Calculations on a neutral Te vacancy (site 4 of 4) in a sheet of Ga6 S1 Se1 Te4 (60-atom cell) with HSE06 (remark: doubtful) yield an electron affinity of 4.1 eV. Calculations on a (100) slab of Ge1 O8 Ti1 Zr2 (space group #65) (9.9 Å film) with TASK yield an electron affinity of 5.7 eV. With PBEsol, we obtain for a (11-20) slab of Ag1 F6 K1 (space group #166) (7.7 Å film) an electron affinity of 8.1 eV. Calculations on a (010) slab of fergusonite LuNbO₄ (10.8 Å film) with HSE06 yield an electron affinity of 3.2 eV. Calculations on a (11-20) slab of Ir1 O6 Po1 Rb1 (space group #149) (5.5 Å film) with HSE06 (remark: doubtful: the cell may not be fully relaxed) yield an electron affinity of 5.2 eV. Calculations on a (001) slab of Br3 Cd1 Tl1 (space group #62) (15.2 Å film) with HISS yield an electron affinity of 3.2 eV. Calculations on a (100) slab of ordered In₂S₁.₅Se₁.₅ (space group #5) (4.9 Å film) with HSEsol yield an electron affinity of 5.2 eV. Calculations on the (110) surface of zinc-blende InP (space group F-43m) (18.7 Å film) with mBEEF yield an electron affinity of 4.2 eV. Experimentally, it has an electron affinity of 4.38 eV (single crystal, (110) face, photoelectric threshold minus gap).